HSE06 predicts that the Ta–Si complex (Ta$_{Hf}$–Si$_{Hf}$) in monoclinic HfO$_2$ (space group P2$_1$/c, monoclinic) (charge 0, spin 1/2, about C1 symmetry, nucleus: O with 1 Si at 1.70 Å and 2 Hf at 2.13 Å, 1.7 Å from the atom with the most spin) has an isotropic ¹⁷O hyperfine coupling a of -28.6 MHz, an axial ¹⁷O hyperfine coupling b (A∥ = a + 2b) of -7.43 MHz, a quadrupole coupling eQVzz/h of ¹⁷O of 2.58 MHz, a field-gradient asymmetry η of 0.80, a net spin on the atom (in its Voronoi cell) of 0.043 electrons and a net s spin on the atom (in its PAW sphere) of 0.003 electrons.